Simulation summary

[r2SCAN meta-GGA] TaNb2C (Cmmm): density of states within about 0.2 eV of the Fermi level = 0.490 states/eV per atom, mean Fermi velocity = 4.208 10⁵ m/s
[LDA (VWN)] VPd5Si (P4/mmm): density of states within about 0.2 eV of the Fermi level = 0.784 states/eV per atom, spin polarisation near the Fermi level = 85.90 %, largest spin moment on one atom = 1.366 μB
[DFT (PBEsol)] Mg3CdS4 (P-43m): median energy of the optical transitions = 6.446 eV
[HISS] W3Au (Pm-3n), uniaxial strain ∥ [111]: -1.6% (remark: doubtful): density of states within about 0.2 eV of the Fermi level = 0.540 states/eV per atom, energy relative to the unstrained cell = -1.248 meV/atom
[r2SCAN meta-GGA] NbPd2Al (P63/mmc): density = 8.573 g/cm³, mean distance to the nearest neighbour = 2.606 Å, lattice constant a = 4.248 Å, lattice constant c = 8.246 Å, mean distance from the Nb site to its 8 nearest neighbours = 2.794 Å
[PET-MAD-S 1.6 (machine-learned potential)] Sn2GeSi5 (Amm2) (remark: without LO-TO splitting): highest zone-center phonon frequency = 449 cm⁻¹
[HSE06 hybrid DFT] HfPd2In (P4/mmm): formation energy = -0.81 eV per atom
[GFN1-xTB (tight binding)] ZrNb9 (P4/mmm): volume = 19.7 Å³ per atom